Simulation summary

cubic Rb2NaBiF6 (#225) by r²SCAN => theoretical band-gap energy 5.5 eV
trigonal Bi2Sn5I10 (#164) by HSE => theoretical band-gap energy 0.8 eV
orthorhombic DyRuSi (#62) by GGA-PBE (remark: 4f levels left out) => theoretical band-gap energy 0.0 eV
CrSe (P4/nmm) by GGA-PBEsol => theoretical band-gap energy 0.0 eV
cubic KSr2Tl (#225) by HSE => theoretical band-gap energy 0.2 eV
rhombohedral NaLuHf2O6 (#146) by HSE => theoretical band-gap energy 6.4 eV
hexagonal Li2Ca2Cu3As3 (#194) by HSE => theoretical band-gap energy 0.1 eV
cubic barium metatantalate (BaTa2O6) (#225) by HSE => theoretical band-gap energy 3.4 eV; vs experiment: BaTa2O6 (orthorhombic): band gap 4.1 eV
rhombohedral Ta2CBr2 (#166) by r2SCAN+rVV10 => theoretical band-gap energy 0.0 eV
SrNiIn2 (Cmcm) by r²SCAN => theoretical band-gap energy 0.0 eV
salesite (basic copper iodate) by HSE => theoretical band-gap energy 4.1 eV
SrPb4Te5 (I4/mmm) by HSE => theoretical band-gap energy 1.4 eV
Ra3FeO5 (I422) by r²SCAN => theoretical band-gap energy 0.9 eV
tetragonal CsIn4Br5 (#139) by HSEsol => theoretical band-gap energy 2.1 eV
cubic Tl4MgI6 (#229) by HSE => theoretical band-gap energy 3.0 eV
monoclinic RbTlSe (#12) by r2SCAN+rVV10 => theoretical band-gap energy 1.5 eV